Calculated properties

clean TiN(100) surface, surface Ti atom (bonded to 5 N, and to O of the adsorbate; level with the adsorbate-free surface's top heavy atom; one of 3 alike) beside reacted MeSO3H (split into CH3O2S (on Ti) and OH (on Ti)), adsorbed at a surface density of 0.86 × 10¹⁴ per cm²
functional: r²SCAN on r²SCAN+rVV10 geometries
remark: other products may be lower
ground-state q_Bader(Ti): 1.94 e
Ti Bader charge (core-hole state, incl. hole charge): 1.56 e
spread of initial-state Ti 2p3/2 binding-energy shifts over like sites (maximum minus minimum): 0.25 eV